1. AsIn₃O₇ (space group C222₁, orthorhombic): a learned potential, harmonic, on a structure that the potential relaxed and DFT didn't lowest zone-center optical phonon frequency (MLIP, imaginary shown as negative) 49 1/cm, MLIP highest zone-center phonon frequency without the non-analytical correction 903 1/cm, lowest cell-doubling zone-boundary phonon frequency (MLIP, imaginary modes shown as negative) -71 1/cm, imaginary soft-mode frequency from an ML potential (most negative value, 0 if none) -71 1/cm, maximum phonon frequency (machine-learning potential) 903 1/cm
2. Ba₃BiAs₄ (barium bismuth arsenide) (space group Immm, orthorhombic): a learned potential, harmonic, on a structure that the potential relaxed and DFT didn't lowest zone-center optical phonon frequency (MLIP, imaginary shown as negative) 9 1/cm, MLIP highest zone-center phonon frequency without the non-analytical correction 250 1/cm, lowest cell-doubling zone-boundary phonon frequency (MLIP, imaginary modes shown as negative) -14 1/cm, imaginary soft-mode frequency from an ML potential (most negative value, 0 if none) -14 1/cm, maximum phonon frequency (machine-learning potential) 250 1/cm
3. LiP₃Si₃ (space group Pbam, orthorhombic): a learned potential, harmonic, on a structure that the potential relaxed and DFT didn't lowest zone-center optical phonon frequency (MLIP, imaginary shown as negative) 42 1/cm, MLIP highest zone-center phonon frequency without the non-analytical correction 535 1/cm, lowest cell-doubling zone-boundary phonon frequency (MLIP, imaginary modes shown as negative) 28 1/cm, imaginary soft-mode frequency from an ML potential (most negative value, 0 if none) 0 1/cm, maximum phonon frequency (machine-learning potential) 538 1/cm, ⟨ωph⟩ (ML potential) 305 1/cm
4. Sc2(CN2)3 (space group R-3c): a learned potential, harmonic, on a structure that the potential relaxed and DFT didn't lowest zone-center optical phonon frequency (MLIP, imaginary shown as negative) 74 1/cm, MLIP highest zone-center phonon frequency without the non-analytical correction 2283 1/cm, lowest cell-doubling zone-boundary phonon frequency (MLIP, imaginary modes shown as negative) 50 1/cm, imaginary soft-mode frequency from an ML potential (most negative value, 0 if none) 0 1/cm, maximum phonon frequency (machine-learning potential) 2390 1/cm, ⟨ωph⟩ (ML potential) 610 1/cm
5. Cd₁₆Mg₈MnSe₃₂Zn₇ (space group I4̄, tetragonal), element: Mn: a learned potential, harmonic, on a structure that the potential relaxed and DFT didn't lowest zone-center optical phonon frequency (MLIP, imaginary shown as negative) 39 1/cm, MLIP highest zone-center phonon frequency without the non-analytical correction 316 1/cm, lowest cell-doubling zone-boundary phonon frequency (MLIP, imaginary modes shown as negative) 26 1/cm, imaginary soft-mode frequency from an ML potential (most negative value, 0 if none) 0 1/cm, maximum phonon frequency (machine-learning potential) 318 1/cm, ⟨ωph⟩ (ML potential) 153 1/cm